First-principles data

Calculations on the reaction O-H* + MoO2Cl2 → O-MoO2Cl* + HCl at a full inhibitor layer of butanethiol (bound by BuSH + OH* → C4H9S* + H2O; 3.8 per nm²), less one molecule per cell, on (-111) facet of monoclinic HfO2 bearing 2.3 terminal and 2.3 bridging hydroxyl (OH) groups per square nanometer (in-plane cell area 1.31 nm², pressure of the gas 10 Pa) with transition-state theory on r2SCAN+rVV10 (remark: not checked against measurements; from a constrained structure, not a true saddle; with estimated vibrations) yield an Arrhenius activation energy of the reaction from the adsorbed state at 400 °C of 1.07 eV, a log10(A / s⁻¹) for the reaction from the adsorbed state at 400 °C of 13.0, a log10[k(400 °C)/s⁻¹] for the adsorbed precursor state reacting of 5.0 and a log10 of the fraction of impinging molecules that react at 400 °C of -1.5.
Calculations on the reaction [C3H7O]* + MoO2Cl2 → Cl* + [C3H7O]MoO2Cl at a full inhibitor layer of isopropanol (bound by iPrOH → C3H7O* + ½ H2; 5.0 per nm²), less one molecule per cell, on clean TiN(100) surface (in-plane cell area 1.78 nm², pressure of the gas 10 Pa) with transition-state theory on r2SCAN+rVV10 (remark: not checked against measurements; with estimated vibrations) yield an Arrhenius activation energy of the reaction from the adsorbed state at 400 °C of 0.70 eV, a log10(A / s⁻¹) for the reaction from the adsorbed state at 400 °C of 13.2, a log10[k(400 °C)/s⁻¹] for the adsorbed precursor state reacting of 8.0 and a log10 of the fraction of impinging molecules that react at 400 °C of 0.0.